Calculations on Al1 Ba2 S6 U1 [Fm-3m] with HSE yield a calculated least direct gap of 1.89 eV.
Calculations on Al2 N1 Sc6 [Fm-3m] with r²SCAN yield an interband ε2 (0.5 eV) of 63, an interband ε2 (0.75 eV) of 27, an interband ε2 (1 eV) of 9.4, an interband ε2 (1.25 eV) of 23, an interband ε2 (1.5 eV) of 27 and an interband ε2 (2 eV) of 13.
With r²SCAN, we obtain for Nb4CuP [P4/mcc] a bulk modulus of 198 GPa.
With r²SCAN, we obtain for Ag7 F12 In1 [R-3] a magnetisation of 0.077 T and a spin polarisation at Fermi level of -99 %.
With r²SCAN, we obtain for MgNiIn4 [I4/mcm] a plasma frequency of 4.97 eV, a rms Fermi velocity of 7.37 ×10⁵ m/s, a resistivity times mean free path of 15.8 ×10⁻¹⁶ Ω m², a lowest plasma frequency of 4.27 eV, a highest plasma frequency of 6.14 eV and a resistivity times mean free path along best axis of 11.6 ×10⁻¹⁶ Ω m².
With r2SCAN+rVV10, we obtain for Cl3 Hg1 Sc1 [R-3] an electron density of states mass of 11 m_e, an effective density of conduction states at 300 K of 9.1e+20 per cm³, a distance to the next conduction band of 0.00 eV, a hole mass of 0.70 m_e, a hole density of states mass of 1.4 m_e and an effective density of valence states at 300 K of 4e+19 per cm³.
Calculations on K3 O6 Tl1 Y2 [C2/m] with r²SCAN yield an electron effective mass of 0.61 m_e.
With r²SCAN, we obtain for Sb-121 Mossbauer data on H1 Sb1 Zr1 [P-6m2] an isomer shift against InSb (Sb) of 1.37 mm/s, a quadrupole coupling (Sb) of -0.36 mm/s, a field gradient Vzz (Sb) of 0.82 ×10²¹ V/m² and a field gradient's asymmetry (Sb) of 0.00.
With r²SCAN, we obtain for Hf1 P1 Sb1 Ti1 [P6_3mc] a unscreened plasma energy of free electrons of 2.34 eV, a least unscreened plasma energy over polarisations of 2.19 eV, a lowest plasmon of 18.91 eV, a sunlight absorbed by an opaque piece of 48 %, a daylight through a 10 nm film of 27 % and a width of hyperbolic range of 0.00 eV.
With r²SCAN, we obtain for Ge2 Pd3 Y1 [P6_3/mmc] an absorption of a small sphere in water (400 to 700 nm) of 26 μm²/μm³ and an absorption of a small sphere in water (700 to 1350 nm) of 4.4 μm²/μm³.
Calculations on Ir1 Mg3 O6 [R-3] with r²SCAN yield a shear modulus of 69.5 GPa, a Young's modulus of 180 GPa, a Poisson ratio of 0.29, a density of 5.54 g/cm³, a hydrostatic bulk modulus of 144 GPa and a universal anisotropy index of 0.30.
With r²SCAN, we obtain for Ga3 Ir1 [Imm2] a unscreened plasma energy of free electrons of 2.27 eV, a least unscreened plasma energy over polarisations of 1.63 eV, a lowest plasmon of 15.11 eV, a sunlight absorbed by an opaque piece of 48 %, a daylight through a 10 nm film of 18 % and a width of hyperbolic range of 0.00 eV.
With r²SCAN, we obtain for Ca3 Ga1 In3 [C2/m] a resistivity times mean free path along worst axis of 74.4 ×10⁻¹⁶ Ω m².
Calculations on H8 N4 Na1 Y1 [Cc] with r²SCAN yield a volume of 9.6 Å³/atom.
With r2SCAN+rVV10, we obtain for SnGeTe2 [R-3m] a bulk over shear modulus of 1.30, a longitudinal sound speed of 3.98 km/s, a transverse sound speed of 2.45 km/s, a mean sound speed of 2.71 km/s, a Debye temperature of 263 K and a minimum lattice thermal conductivity of 0.52 W/(m K).
With HSE, we obtain for MgGe2Se3 [Immm] a calculated band gap of 0.91 eV.